First-principles data

With r2SCAN+rVV10, we obtain for tricarbonyl(trimethylenemethane)ruthenium adsorbed on a full inhibitor layer of butanoic acid (bound by nPrCOOH + OH* → C4H7O2* + H2O; 0.7 per nm²) on methylated amorphous SiO2 (a model of SiOCH), with 2.8 Si-CH3 and 1.4 OH per nm² (1.45 nm² cell) (remark: one patch of a glass that a learned potential made; the slab may have a lower form) a shortest hydrogen–silicon distance, from the molecule to the surface of 2.94 Å, a h(Ru) of the precursor above the uppermost heavy atom of the unperturbed layer of 1.0 Å and an adsorbate net charge from Bader analysis of -0.01 e.